A neutral Sn-on-Ca antisite in Ca3CoIn3Sn2 (P-62m) (27-atom cell, from the pure elements) was studied in PET-OMAD-S (machine-learned potential), where its energy of formation equals 1.02 eV.
A neutral missing sodium atom (site 2 of 3) in HgNa3F6 (R3) (30 atoms per supercell, pure elements as reference) was studied in r2SCAN-L (remark: doubtful: it includes the strain energy of another functional's geometry), where its energy of formation equals 6.30 eV.
Within r2SCAN+rVV10, a neutral Sr vacancy in SrCr2As2 (I4/mmm) (25-atom cell, from the pure elements) (remark: not the ground state; doubtful: it includes the strain energy of another functional's geometry) is found to have an energy of formation of 2.71 eV.
Within DFT-r2SCAN, neutral scandium on the indium site in InAu4Sc5 (P4/mmm) (40 atoms per supercell, pure elements as reference) is found to have an energy of formation of 0.99 eV.
Within DFT-HSE06, a neutral missing silicon atom (site 2 of 2) in TiW2Si2C5 (R3m) (40 atoms per supercell, pure elements as reference) (remark: doubtful: it includes the strain energy of another functional's geometry) is found to have an energy of formation of 3.74 eV.
Within r2SCAN+rVV10, a neutral Co vacancy in Ti5Mn4Co (P4/mmm) (40-atom cell, from the pure elements) (remark: doubtful: it includes the strain energy of another functional's geometry) is found to have an energy of formation of 2.30 eV.
A neutral missing arsenic atom (site 1 of 5) in Al7InPAs7 (Cm) (32 atoms per supercell, pure elements as reference) was studied in SCAN (remark: doubtful: it includes the strain energy of another functional's geometry), where its energy of formation equals 4.45 eV.
Within DFT-PBEsol, neutral phosphorus on the gallium site (site 2 of 4) in AlGa4P3Sb2 (Cm) (30 atoms per supercell, pure elements as reference) is found to have an energy of formation of 1.88 eV.
Within r2SCAN+D3(BJ)-ATM, a neutral missing lithium atom (site 1 of 3) in NbLi5O5 (C2/c) (44 atoms per supercell, pure elements as reference) is found to have an energy of formation of 4.97 eV.
Within r2SCAN+D3(BJ)-ATM, a neutral Sb vacancy in YCd2SbO6 (R3) (40-atom cell, from the pure elements) (remark: doubtful: it includes the strain energy of another functional's geometry) is found to have an energy of formation of 14.25 eV.
Within PET-MAD-S 1.6 (machine-learned potential), a neutral missing ruthenium atom (next to 9 Al, 1 Ni and 4 Ru) in Al6NiRu3 (Amm2) (30 atoms per supercell, pure elements as reference) is found to have an energy of formation of 1.88 eV.
Within PET-OMAD-S (machine-learned potential), a neutral missing selenium atom in TaTl2KSe4 (I-42m) (32 atoms per supercell, pure elements as reference) is found to have an energy of formation of 3.65 eV.
A neutral missing antimony atom (4-fold site) in AgPd4La2Sb3 (P-4m2) (30 atoms per supercell, pure elements as reference) was studied in PET-MAD-S 1.6 (machine-learned potential), where its energy of formation equals 2.50 eV.
Within PET-OMat-S (machine-learned potential), neutral interstitial bromine in CdTlSbBr6 (P312) (27 atoms per supercell, pure elements as reference) is found to have an energy of formation of 0.45 eV.
Within DFT-r2SCAN, neutral phosphorus on the arsenic site (site 2 of 2) in Ga6NP3As2 (Pm) (24 atoms per supercell, pure elements as reference) is found to have an energy of formation of -0.22 eV.
Within DFT-PBEsol, a neutral missing aluminum atom (2-fold site) in Al5Ag2Sr (Immm) (32 atoms per supercell, pure elements as reference) is found to have an energy of formation of 0.79 eV.
A neutral Cu vacancy (next to 6 Au, 4 Cu and 2 Pt) in PtAu2Cu3 (C2/m) (36-atom cell, from the pure elements) was studied in PET-OMat-S (machine-learned potential), where its energy of formation equals 0.77 eV.
Within MS2, neutral scandium on the lanthanum site in ScLaO3 (P21/m) (30 atoms per supercell, pure elements as reference) (remark: doubtful: it includes the strain energy of another functional's geometry) is found to have an energy of formation of 1.10 eV.
Neutral scandium on the indium site in Al6InScN8 (P3m1) (64 atoms per supercell, pure elements as reference) was studied in DFT-HSE06 (remark: doubtful: it includes the strain energy of another functional's geometry), where its energy of formation equals -4.21 eV.
Within DFT-r2SCAN, neutral sulfur on the vanadium site in SnVS4 (P21/c) (24 atoms per supercell, pure elements as reference) (remark: doubtful) is found to have an energy of formation of 4.36 eV.
Within optPBE-vdW, neutral titanium on the platinum site (site 1 of 2) in Pt3TiTe8 (P-3m1) (36 atoms per supercell, pure elements as reference) (remark: doubtful: it includes the strain energy of another functional's geometry) is found to have an energy of formation of -0.26 eV.
A neutral O interstitial in Ag3GaBi3S8 (R-3m) (30-atom cell, from the pure elements) was studied in DFT-HSE06 (remark: doubtful: it includes the strain energy of another functional's geometry), where its energy of formation equals -0.48 eV.
A neutral missing aluminum atom (next to 6 Al, 6 Ni and 2 Pt) in Al4Ni3Pt (I4/mmm) (32 atoms per supercell, pure elements as reference) was studied in DFT-r2SCAN, where its energy of formation equals 2.37 eV.
A neutral Ag interstitial in AgCu2BiF8 (I422) (24-atom cell, from the pure elements) was studied in SCAN+rVV10 (remark: doubtful: it includes the strain energy of another functional's geometry), where its energy of formation equals 1.67 eV.